First-principles data

formula	symmetry	functional	result
Hf2Ni2Sn	Cmmm	r²SCAN	Hf 5d PDOS per atom integrated over occupied states 3.1; occupied Hf 5d band centre relative to EF -2.62 eV; Ni 3d PDOS per atom integrated over occupied states 8.8; occupied Ni 3d band centre relative to EF -2.47 eV; Sn 5s PDOS per atom integrated over occupied states 1.4; occupied Sn 5s band centre relative to EF -8.05 eV
Rh4AuZnGa2	P4/mmm	r²SCAN	Rh 4d PDOS per atom integrated over occupied states 8.5; occupied Rh 4d band centre relative to EF -2.26 eV; Au 5d PDOS per atom integrated over occupied states 9.6; occupied Au 5d band centre relative to EF -4.60 eV; Zn 3d PDOS per atom integrated over occupied states 10; occupied Zn 3d band centre relative to EF -7.06 eV
Cr3GaN	P-4m2	r²SCAN	Cr 3d PDOS per atom integrated over occupied states 4.8; occupied Cr 3d band centre relative to EF -2.52 eV; Ga 4s PDOS per atom integrated over occupied states 1.2; occupied Ga 4s band centre relative to EF -7.53 eV; Ga 4p PDOS per atom integrated over occupied states 2.5; occupied Ga 4p band centre relative to EF -3.20 eV
Ti5Fe4Ga	P4/mmm	r²SCAN	Ti 3d PDOS per atom integrated over occupied states 2.9; occupied Ti 3d band centre relative to EF -1.96 eV; Fe 3d PDOS per atom integrated over occupied states 6.9; occupied Fe 3d band centre relative to EF -2.05 eV; Ga 4s PDOS per atom integrated over occupied states 1.2; occupied Ga 4s band centre relative to EF -7.08 eV
NaGeH	P21/m	r²SCAN	Ge 4s PDOS per atom integrated over occupied states 1.5; centre of gravity of the occupied Ge 4s states with respect to the top of the valence band -8.39 eV; Ge 4p PDOS per atom integrated over occupied states 3.0; centre of gravity of the occupied Ge 4p states with respect to the top of the valence band -3.04 eV; H 1s PDOS per atom integrated over occupied states 1.2; centre of gravity of the occupied H 1s states with respect to the top of the valence band -6.03 eV
foordite SnNb2O6	-	r²SCAN	Sn 5s PDOS per atom integrated over occupied states 1.6; centre of gravity of the occupied Sn 5s states with respect to the top of the valence band -3.69 eV; Sn 5p PDOS per atom integrated over occupied states 1.0; centre of gravity of the occupied Sn 5p states with respect to the top of the valence band -3.42 eV; Nb 4d PDOS per atom integrated over occupied states 2.5; centre of gravity of the occupied Nb 4d states with respect to the top of the valence band -4.94 eV
CaCoTeO5	C2/c	r2SCAN+U	O 2p PDOS per atom integrated over occupied states 5.2; centre of gravity of the occupied O 2p states with respect to the top of the valence band -3.36 eV
EuGe3	P63/mmc	r²SCAN	Eu 5d PDOS per atom integrated over occupied states 1.9; occupied Eu 5d band centre relative to EF -3.81 eV; Eu 4f PDOS per atom integrated over occupied states 6.8; occupied Eu 4f band centre relative to EF -0.63 eV; Ge 4s PDOS per atom integrated over occupied states 1.4; occupied Ge 4s band centre relative to EF -8.12 eV